DFT results

According to r2SCAN0, Sr16ZrSi7O32 (P1) (no spin) has a density of 4.60 g/cm³.
According to r²SCAN, monoclinic Ga3 N4 Y1(010) surface (Cm, no. 8) has a surface energy of 1.06 J/m².